{"compound": "InGaZnO4 with an amorphous structure", "system": "O atom (bonded to 1 In and 2 Ga; 3.89 Å from the defect) at interstitial H (charge +1; as a hydroxyl; nearest metals Ga at 2.5 Å, In at 2.6 Å, In at 2.8 Å, Zn at 2.8 Å and Ga at 2.8 Å)", "method": "DFT (r2SCAN)", "remark": "not checked against measurements; a learned potential made the glass; without the cell's charged background, about 0.2 eV higher per unit of positive charge; with the core hole its sign may differ", "initial-state contribution to the O 1s binding energy shift from the average over O atoms in the defect-free film [eV]": 0.56, "initial-state contribution to the O 1s binding energy shift, referenced to the same atom with no defect present [eV]": 0.00}